Calculated properties

PBEsol on HSE06 geometries run on ZnGaInO₄ (space group P2/m, #10), Sn–Zn complex (Sn_In–Zn_Ga), Ga and Zn ordered in rows, charge +1, spin 1/2, on the In site with 6 O at a mean 2.19 Å, about Cs symmetry, nucleus: O with 1 Zn at 2.00 Å and 3 In at 2.16 to 2.17 Å, 2.89 Å from the atom with the most spin, mean of 2 alike (remark: not a gapped ground state in this method) finished: isotropic ¹⁷O hyperfine coupling a = -5.52 MHz, axial ¹⁷O hyperfine coupling b (A∥ = a + 2b) = -8.56 MHz, net spin on the atom (in its Voronoi cell) = 0.055 electrons
PBEsol on HSE06 geometries run on sapphire (Al₂O₃), Al-site Zn, charge +1, spin 1, about C3 symmetry, nucleus: O with 3 Al at 1.85 to 1.96 Å and 1 Zn at 1.93 Å, 2.71 Å from the atom with the most spin, mean of 3 alike finished: isotropic ¹⁷O hyperfine coupling a = -6.65 MHz, axial ¹⁷O hyperfine coupling b (A∥ = a + 2b) = -12.5 MHz, quadrupole coupling eQVzz/h of ¹⁷O = -4.01 MHz, net spin on the atom (in its Voronoi cell) = 0.151 electrons
HSE06 run on α-quartz SiO₂, Si-site Ir, charge -3, spin 1, about C1 symmetry, nucleus: O with 1 Si at 1.56 Å and 1 Ir at 2.00 Å, 2.0 Å from the atom with the most spin (remark: the ground state is unsure) finished: isotropic ¹⁷O hyperfine coupling a = 0.75 MHz, axial ¹⁷O hyperfine coupling b (A∥ = a + 2b) = -4.72 MHz, quadrupole coupling eQVzz/h of ¹⁷O = -5.32 MHz, field-gradient asymmetry η = 0.40, net spin on the atom (in its Voronoi cell) = 0.071 electrons, net p spin on the atom (in its PAW sphere) = 0.040 electrons
r2SCAN on HSE06 geometries run on bixbyite Y₂O₃, oxygen divacancy (V_O–V_O), charge -1, spin 1/2, about C2 symmetry, nucleus: O with 4 Y at 2.24 to 2.29 Å, 4.29 Å from the atom with the most spin, mean of 2 alike (remark: in a test radical the isotropic part was over 25% off the all-electron value) finished: isotropic ¹⁷O hyperfine coupling a = -10.1 MHz, axial ¹⁷O hyperfine coupling b (A∥ = a + 2b) = -1.98 MHz
HSE06 run on baddeleyite-type HfO₂, O-site C, charge -1, spin 1/2, on the O site with 4 Hf at a mean 2.20 Å, about C1 symmetry, nucleus: O with 4 Hf at 2.12 to 2.29 Å, 2.68 Å from the atom with the most spin (remark: this charge is never the stable one) finished: isotropic ¹⁷O hyperfine coupling a = -18.1 MHz, axial ¹⁷O hyperfine coupling b (A∥ = a + 2b) = -5.29 MHz, quadrupole coupling eQVzz/h of ¹⁷O = -0.76 MHz, field-gradient asymmetry η = 0.65, net spin on the atom (in its Voronoi cell) = 0.035 electrons, net s spin on the atom (in its PAW sphere) = 0.002 electrons
r2SCAN on HSE06 geometries run on monoclinic ZrO₂, Zr-site Ti, charge +1, spin 1/2, about C1 symmetry, nucleus: O with 1 Ti at 2.07 Å and 2 Zr at 2.26 to 2.30 Å, with the most spin (remark: a lower, rearranged state exists; in a test radical the isotropic part was over 25% off the all-electron value) finished: isotropic ¹⁷O hyperfine coupling a = -88.4 MHz, axial ¹⁷O hyperfine coupling b (A∥ = a + 2b) = -110 MHz
DD-PBE0 on HSE06 geometries run on rutile TiO₂, missing Ti atom, charge 0, spin 1, about C1 symmetry, nucleus: O with 3 Ti at 1.93 to 2.05 Å, 2.65 Å from the atom with the most spin (remark: the state is in doubt) finished: isotropic ¹⁷O hyperfine coupling a = -2.38 MHz, axial ¹⁷O hyperfine coupling b (A∥ = a + 2b) = -2.16 MHz, quadrupole coupling eQVzz/h of ¹⁷O = 1.53 MHz, net spin on the atom (in its Voronoi cell) = 0.022 electrons
HSE06 run on Si2N2O (space group Cmc21), O on N's site next to interstitial H, charge -1, spin 1/2, about C1 symmetry, nucleus: O with 2 Si at 1.66 to 1.76 Å, 1.76 Å from the atom with the most spin (remark: this charge is never the stable one) finished: isotropic ¹⁷O hyperfine coupling a = -91.0 MHz, axial ¹⁷O hyperfine coupling b (A∥ = a + 2b) = -33.2 MHz, quadrupole coupling eQVzz/h of ¹⁷O = 3.51 MHz, field-gradient asymmetry η = 0.66, net spin on the atom (in its Voronoi cell) = 0.191 electrons, net s spin on the atom (in its PAW sphere) = 0.011 electrons